Formula	Case	Functional	Remark	min. d(S–Ir), adsorbate S to surface Ir [angstrom]	Largest change in d(S–Cl) from the free to the adsorbed molecule [angstrom]	Largest change in d(S–O) from the free to the adsorbed molecule [angstrom]
SOCl2 adsorbed on Ir(111), with a quarter layer of O in fcc hollows (2×2)	coverage 0.98 per nm², intact	r2SCAN+rVV10	at best metastable, as a reacted form is lower in r2SCAN+rVV10	2.18	0.012	-0.001